Bi4Sb2Se3 (No. 164) | r2SCAN+D3(BJ) | me*: 0.09 mₑ
LiC2S2 (No. 12) | PBEsol | me*: 0.54 mₑ
AgBO2 (silver metaborate) (No. 12) | PBEsol | me*: 0.72 mₑ
beryllium zinc cadmium telluride BeZn2CdTe4 (No. 111) | AM05 | me*: 0.12 mₑ
scandium indium aluminum nitride Sc2InAlN4 (No. 160) | PBEsol | me*: 0.43 mₑ
Mg2Se3S (No. 6) | r2SCAN | me*: 0.18 mₑ
Mg2Sn2P3Sb (No. 5) | PBEsol | me*: 0.11 mₑ
lutetium gadolinium oxide LuGdO4 (No. 8) | r2SCAN (remark: doubtful) | me*: 1.96 mₑ
PbTiF6 (Fm-3m) | MVS (remark: doubtful) | me*: 5.92 mₑ
SnHfSiGeO7 (No. 1) | r2SCAN+D3(BJ)-ATM | me*: 1.30 mₑ
rubidium barium tin telluride Rb2BaSn2Te4 (No. 12) | PBEsol | me*: 0.22 mₑ
NaAu3HfTe4 (P-43m) | r2SCAN | me*: 0.14 mₑ
Na6OSe2 (No. 164) | r2SCAN | me*: 0.25 mₑ
InAl3P2Sb2 (No. 8) | LDA (remark: doubtful) | me*: 0.28 mₑ
KGeP (R3m) | SG4 | me*: 0.30 mₑ
Ca2SnF8 (C2/m) | r2SCAN | me*: 0.76 mₑ
CaGa2S2Te2 (No. 5) | HISS | me*: 0.50 mₑ
Rb2I2BrCl3 (R3m) | PBEsol | me*: 0.96 mₑ
potassium silver zirconium selenide K2Ag2ZrSe4 (No. 12) | r2SCAN | me*: 0.45 mₑ
zinc lead telluride ZnPb3Te4 (No. 160) | PBEsol | me*: 0.54 mₑ
indium gallium aluminum phosphide InGa5Al2P8 (No. 160) | LDA | me*: 0.12 mₑ
AsSBr (No. 11) | r2SCAN+D4 (remark: doubtful) | me*: 0.39 mₑ
ScClIBr (No. 5) | r2SCAN+D3(BJ) (remark: doubtful) | me*: 1.70 mₑ
GeBi4STe6 (No. 164) | HSE06 | me*: 0.22 mₑ